Calculated properties

Formula  Symmetry  Theory  Result
NiFeCaAs₂  I4̄m2  r2SCAN  nearest-neighbour bond length d(Fe–As) 2.36 angstrom; nearest-neighbour bond length d(Ni–As) 2.36 angstrom; nearest-neighbour bond length d(Ca–As) 3.18 angstrom
Sr3Mn2O6  R-3c  r2SCAN+U  nearest-neighbour bond length d(Mn–O) 1.93 angstrom; nearest-neighbour bond length d(Sr–O) 2.52 angstrom
C8H24N2O4S  P42/nmc  r2SCAN+rVV10  nearest-neighbour bond length d(C–H) 1.09 angstrom; nearest-neighbour bond length d(C–N) 1.49 angstrom; nearest-neighbour bond length d(O–S) 1.49 angstrom
C7H11NO4  P21  r2SCAN+rVV10  nearest-neighbour bond length d(H–O) 0.97 angstrom; nearest-neighbour bond length d(C–H) 1.09 angstrom; nearest-neighbour bond length d(C–O) 1.24 angstrom; nearest-neighbour bond length d(C–N) 1.33 angstrom
Cs₂NaCmBr₆  Fm3̄m  r2SCAN+rVV10  Cm–Br nearest-neighbor distance 2.82 angstrom; nearest-neighbour bond length d(Na–Br) 2.83 angstrom; nearest-neighbour bond length d(Cs–Br) 4.00 angstrom
Cu₅AgS₄  Pmmn  r2SCAN  nearest-neighbour bond length d(Cu–S) 2.17 angstrom; nearest-neighbour bond length d(Ag–S) 2.54 angstrom
PtSc₃C  Imma  r2SCAN  nearest-neighbour bond length d(Sc–C) 2.26 angstrom; nearest-neighbour bond length d(Sc–Pt) 2.65 angstrom
Co₂La₂Te  P6₃/mmc  r2SCAN  nearest-neighbour Co–Co distance 2.40 angstrom; nearest-neighbour bond length d(La–Co) 3.08 angstrom; nearest-neighbour bond length d(La–Te) 3.32 angstrom
MoGdRa₂O₆  I4/mmm  r2SCAN+U  nearest-neighbour bond length d(Mo–O) 1.92 angstrom; nearest-neighbour bond length d(Gd–O) 2.28 angstrom; nearest-neighbour bond length d(Ra–O) 3.02 angstrom
CuBi₂Cs₄Cl₁₂  C2/m  r2SCAN+U+rVV10  nearest-neighbour bond length d(Cu–Cl) 2.32 angstrom; nearest-neighbour bond length d(Bi–Cl) 2.55 angstrom; nearest-neighbour bond length d(Cs–Cl) 3.64 angstrom
U₂PmCs₃S₆  C2/m  r2SCAN+rVV10  nearest-neighbour bond length d(U–S) 2.83 angstrom; nearest-neighbour bond length d(Pm–S) 2.85 angstrom; nearest-neighbour bond length d(Cs–S) 3.48 angstrom
AgPd₂La₂  P4/mbm  r2SCAN  nearest-neighbour Pd–Pd distance 2.85 angstrom; nearest-neighbour bond length d(La–Pd) 2.94 angstrom; nearest-neighbour bond length d(Pd–Ag) 3.09 angstrom